C4H6N2S2Ge in Pmmn by HSE06+D3 → calculated lowest direct band-gap energy E_dir 4.646 eV
rock-salt AlP by BLYP → single-crystal elastic constant C44 39.49 GPa, Poisson's ratio ν_H in the Hill approximation 0.276, polycrystalline longitudinal sound velocity 7.002 km/s, isotropic aggregate V_S 3.896 km/s, Debye characteristic temperature from elastic data 496.7 K [observed: AlP (F-43m): Debye temperature = 687 K (300 K)]
Ta2W3Mo2 in R-3m, No. 166 by r²SCAN → E_f -0.13 eV atom⁻¹
TaW4Cr4 in I4/mmm, at 9 GPa by r²SCAN → relative volume change -2.962 %
Ti2Co3NiSiGe3 in P1, No. 1, -2% axial strain in the [100] direction by r²SCAN → maximum first-shell Ti–neighbour separation r_max 3.217 angstrom, mean strain normal to the load axis 0.490 %
Ge9C7 in P3m1, No. 156 by GFN1-xTB (tight binding) (remark: doubtful: it relaxed to a cell whose proportions differ from the given one's by over 8%) → electronic DOS in a window of about ±0.4 eV centered on the Fermi energy 0.296 states/eV per atom
Ti3WCN2 in Imm2 by r²SCAN → E_f -1.22 eV atom⁻¹
orthorhombic tridymite (SiO2) in C222_1, No. 20 by PBEsol → calculated E_gap 5.58 eV [observed: SiO2 (amorphous, fused silica): band gap = 9.0 eV (298 K)]